First-principles data

PBE predicts that the (001) surface plane of Zr3CN2 [Immm, no. 71] (film thickness 9.9 Å) has a surface energy of 2.36 J/m².
PBEsol predicts that the (001) surface plane of SiS2 [Pa-3, no. 205] (film thickness 11.4 Å) (remark: doubtful: the cells may differ in a second way, such as a distortion that only some of them made, so their differences needn't come from the stated change) has a calculated band gap of 1.87 eV.
r2SCAN+D3(BJ) gives a two-dimensional crystal of 1T-SnSe2 (3-layer) an electron affinity of 5.28 eV. When SnSe2 (P-3m1) is measured, the electron affinity is 5.18 eV (n-type).
LDA predicts that zinc-blende ZnO has a bulk modulus of 161 GPa. Experimentally, ZnO (wurtzite, P63mc) has a bulk modulus of 144 GPa (single crystal, average computed from measured stiffnesses).